Computed values

La$_{5}$NS$_{4}$ (space group I4/mmm, #139), (1 1 0) face, 11.5 Å film | DFT (r2SCAN) | work function: 1.84 eV
TaNb$_{2}$Mo$_{3}$ (space group P4/mmm, #123), (1 0 1) face, 6.1 Å film | r²SCAN+SOC | work function: 3.73 eV
ZrPtGe (space group P6$_{3}$mc, #186), (11$\bar{2}$0) face, 8.6 Å film | DFT (PBEsol) | work function: 4.54 eV
LaMn3Ge2 (space group P63/mmc), (10-10) surface, 3.5 Å film | DFT (PBEsol) | work function: 3.91 eV
Zr$_{2}$Ge, film with its surfaces parallel to the (100) planes, about 8 Å thick | GAM | work function: 3.41 eV
MnAl (space group I4$_{1}$/amd, #141), (1 0 1) face, 6.6 Å film | DFT (r2SCAN) | work function: 4.01 eV
ScAg$_{4}$ (space group I4/m, #87), (1 1 0) face, 4.6 Å film | DFT (PBEsol) | work function: 4.23 eV
Pd$_{4}$P (space group I4$_{1}$/a, #88), (0 0 1) face, 11.1 Å film | mBEEF | work function: 4.49 eV
TiNbPdZn (space group P4mm, #99), (1 1 0) face, 5.9 Å film | HISS+SOC | work function: 3.98 eV
YNi$_{2}$Al$_{2}$ (space group I4/mmm, #139), (1 0 0) face, 5.9 Å film | DFT (r2SCAN) | work function: 4.08 eV
Sc2HfCu (space group P4/mmm), (110) surface, 4.4 Å film | hybrid DFT (HSE06) | work function: 3.02 eV
BaSi$_{2}$ (space group P6/mmm, #191), (10$\bar{1}$1) face, 8.7 Å film | DFT (LDA) | work function: 3.27 eV
Ti5WRu6, (001) film, about 13 Å thick ({110} on the underlying cubic axes), with Rh for the outermost Ru | SG4 | work function: 4.34 eV
MnFe$_{3}$CoNi (space group P4mm, #99), (1 1 0) face, 5.2 Å film | DFT (PBEsol) (remark: doubtful) | work function: 4.74 eV
CoPt$_{2}$ (space group I4$_{1}$/amd, #141), (0 0 1) face, 22.9 Å film | r²SCAN+rVV10 | work function: 5.25 eV
ZrGe (space group Cmcm, #63), (0 1 0) face, 5.0 Å film | r²SCAN+SOC | work function: 3.46 eV
CaY5Se6 (space group C2/m), (010) surface, 18.1 Å film | DFT (r2SCAN) | work function: 2.75 eV
Pt$_{2}$CuGa (space group I4/mmm, #139), (1 0 0) face, 4.0 Å film | DFT (PBEsol) | work function: 5.11 eV
TaAu$_{5}$ (space group P$\bar{6}$2m, #189), (10$\bar{1}$0) face, 4.3 Å film | r²SCAN+SOC | work function: 5.18 eV
CoPdP (space group P4/nmm, #129), (1 0 0) face, 3.6 Å film | hybrid DFT (HSE06) | work function: 4.94 eV
ZrAuAl2 (space group Cmcm), (100) surface, 10.2 Å film | hybrid DFT (HSE06) | work function: 4.43 eV
Co$_{2}$Ni$_{8}$Zn (space group C2/m, #12), (1 0 0) face, 12.2 Å film | HISS (remark: doubtful: the cells may be in different spin or electronic states, so their differences needn't come from the stated change) | work function: 4.24 eV
BaRh$_{2}$In (space group R$\bar{3}$m, #166), (11$\bar{2}$0) face, 9.2 Å film | hybrid DFT (HSE06) | work function: 3.20 eV
NiAuSn$_{4}$ (space group P2$_{1}$/c, #14), (0 0 1) face, 6.6 Å film | DFT (PBEsol) | work function: 4.34 eV
RhPt$_{3}$ (space group Pm$\bar{3}$m, #221), (1 1 1) face, 4.5 Å film | WC | work function: 5.63 eV
K$_{2}$VBr$_{6}$ (space group Fm$\bar{3}$m, #225), (1 1 1) face, 17.6 Å film | DFT (PBEsol) | work function: 5.44 eV
TaRu2Fe (space group Fm-3m), (110) surface, 8.6 Å film | DFT (PBEsol) | work function: 4.81 eV
In$_{4}$SbSe$_{3}$ (space group I4/mmm, #139), (1 0 0) face, 11.8 Å film | DFT (r2SCAN) | work function: 4.27 eV
Cu$_{2}$GeSeTe$_{2}$ (space group Imm2, #44), (1 0 0) face, 8.5 Å film | DFT (PBEsol) | work function: 5.05 eV
PtPd$_{4}$Cu$_{4}$ (space group I4/mmm, #139), (1 1 0) face, 11.4 Å film | DFT (LDA) | work function: 5.25 eV
Fe$_{2}$NiAs (space group I4/mmm, #139), (1 0 0) face, 7.0 Å film | hybrid DFT (HSE06) (remark: doubtful: the cells may be in different spin or electronic states, so their differences needn't come from the stated change) | work function: 4.27 eV
ScNiGe (space group Pnma, #62), (0 1 0) face, 8.1 Å film | DFT (PBEsol) | work function: 4.02 eV